Simulation summary

Calculations on a (0001)-oriented tellurium-I surface (6.0 Å film) with rSCAN yield an ionization energy of 5.9 eV. Experiment gives Te (P3121) an ionisation energy of 4.9 eV (photoemission threshold).